1. Zn2PtSc3 (space group P-3m1): r2SCAN+D3(BJ)-ATM formation enthalpy -0.8 eV/atom